DFT results

Within LDA, Cd incorporated on the Al sublattice (CdAl) in CaMgAl4 (No. 216) (doped with 25% cadmium) is found to have a DOS within ~0.4 eV of EF of 0.515 states/eV per atom. Within GAM, the (010) surface of Ag6ZnGa5 (C2/m) (4.4 Å film) (remark: doubtful: it includes the strain energy of another functional's geometry) is found to have a specific surface energy of 0.8 J/m^2. Pb incorporated on the In sublattice (PbIn) (site 3 of 7) in In7N3P3As (No. 8) (1 in every 14 substituted) was studied in PET-OMAD-S (machine-learned potential), where its ΔE_sub equals 1.3 eV. Within HSE06, the (001) facet of Ca2Pd6Ga (No. 12) (5.9-Å-thick slab) is found to have a DOS within ~0.2 eV of EF of 0.218 states/eV per atom.